First-principles data

We ran DFT (r2SCAN) on the (111) surface of YbAg in Pm-3m (ending in half a plane of Ag over Yb) and found that its out-of-plane displacement of outer silver atoms (positive away from the slab centre) is -0.36 angstrom.
When the (02-21) surface of Ir3Se8 in R-3 (ending in 3 Se over Se) is calculated with DFT (r2SCAN), the surface energy σ is 0.74 J/m².
We ran r²SCAN+rVV10 with HSE06 band edges on an Al-on-Sn antisite defect (Al$_{\mathrm{Sn}}$) in Al$_4$SnSe$_7$ in Pc, #7 and found that its 300 K emission peak width (FWHM) for capture of a VBM hole by the -1 charge state is 0.56 eV.
We ran hybrid DFT (HSE06) on Fe incorporated on the Zn sublattice (Fe$_{\mathrm{Zn}}$) in sphalerite (ZnS) and found that its emission bandwidth at 300 K for electron capture by a center of charge +1 is 0.34 eV.
We ran DFT (r2SCAN) on the BaSn$_2$O$_3$ (010) surface in C2/c, #15 (Ba-terminated, with O beneath, from the bulk band edges) and found that its electron affinity is 0.60 eV.
We ran hybrid DFT (HSE06) on Hf2ZrS6 in C2/m and found that its calculated monolayer band gap is 2.06 eV.
When a H–vacancy defect pair (H$_{\mathrm{i}}$–V$_{\mathrm{O}}$) in polar orthorhombic HfO$_2$ in Pca2$_1$, #29 is calculated with PBE0 (remark: the atom fills the vacancy), the association energy (energy cost of separating the pair) for V$_{\mathrm{O}}^{×}$ + H$_{\mathrm{i}}^{•}$ → (V$_{\mathrm{O}}$–H$_{\mathrm{i}}$)$^{•}$ is 2.70 eV.
When the CuNiO$_2$ (100) surface in C2/m, #12 (O-terminated, with CuNi beneath, from the bulk band edges) is calculated with r²SCAN+U, the IP is 5.10 eV.